| crystal | symmetry | case | theory | remark | result |
|---|---|---|---|---|---|
| Cs5AuAs2 | R-3m | - | HSE06 | - | formation energy per atom -0.4 eV/atom |
| CsCdInP2 (cesium cadmium indium phosphide) | C2/m, #12 | (100) surface, 20.5 Å thick film | HSE06 | - | ionization energy 3.9 eV |
| ordered GaP0.375As0.625 | P2, #3 | neutral phosphorus antisite on the arsenic site (PAs) (site 2 of 3), 32-atom cell, chemical potentials of the pure elements | LDA | doubtful: it includes the strain energy of another functional's geometry | E_f -0.1 eV |
| Ca7Pd2Au2 | Imm2 | (010) surface, 22.9 Å film | GAM | doubtful: it includes the strain energy of another functional's geometry | surface energy 0.8 J m-2 |
| ZrPt6Ag | P4/mmm | - | MS2 | - | electronic density of states near the Fermi level (within about 0.4 eV) 0.767 states/eV per atom |
| InGaAlP3 (indium gallium aluminum phosphide) | Pm, #6 | silicon substitutional on gallium (SiGa) (site 1 of 2), site fraction 1/4 | r²SCAN | - | computed maximum bandgap in the neighbourhood of the Fermi energy 1.278 eV; computed energy gap between occupied and unoccupied states 0.000 eV |
| Rh-Cu compound Rh2Cu5 | C2/c, #15 | (110) surface, 8.3 Å thick film | r2SCAN+D3(BJ) | - | electronic density of states near the Fermi level (within about 0.2 eV) 1.006 states/eV per atom |
| Cu4F4OSSe2Sr4 | I4mm, #107 | - | r2SCAN+D4 | doubtful | hole effective mass (harmonic mean over directions) 1.043 m0 |
| ordered W0.6Mo0.4Si2 | I4/mmm, #139 | arsenic substitutional on silicon (AsSi) (site 3 of 5), doped with 5% arsenic | r2SCAN+SOC | - | electronic density of states near the Fermi level (within about 0.4 eV) 0.145 states/eV per atom |
| Y-Cu-Al compound Y2CuAl3 | Cm, #8 | - | r²SCAN | - | lattice parameter along the a axis 10.38 Å; b 4.453 Å; unit-cell parameter c 7.175 Å; density ρ 4.399 g/cm3; mean nearest-neighbour distance 2.723 Å; lattice parameter β (conventional cell) 132.8 degrees |
| W-Co-Pt compound WCo5Pt6 | Cmmm, #65 | (010) surface, 5.7 Å thick film | PBEsol+DMFT | - | maximum dynamically screened moment of a d shell in the paramagnetic state 1.838 μ_B; largest unscreened (instantaneous) d-shell local moment 1.967 μ_B |
| Mg-Sc-Ag-Zn compound MgSc4AgZn2 | R-3m, #166 | (11-20) surface, 4.8 Å thick film | LDA | - | electronic density of states near the Fermi level (within about 0.2 eV) 1.403 states/eV per atom |
| Fe-Sn-Pb compound FeSnPb | Ima2, #46 | - | mBEEF | - | electronic density of states near the Fermi level (within about 0.4 eV) 0.573 states/eV per atom; spin polarisation in the vicinity of the Fermi level -34.11 %; maximum atom-resolved spin moment 2.864 μ_B |
| Hg3S2Se | P3m1 | - | r2SCAN+D4 | - | cell volume per atom 27 Å³/atom |
| Ti3AgTe6 | R-3 | - | GAM | doubtful: it includes the strain energy of another functional's geometry | formation energy per atom -0.2 eV/atom |
| Sc-Ag-Cu-In compound ScAgCuIn | F-43m, #216 | platinum substitutional on copper (PtCu), site fraction 1/8 | r²SCAN | - | electronic density of states near the Fermi level (within about 0.4 eV) 0.386 states/eV per atom |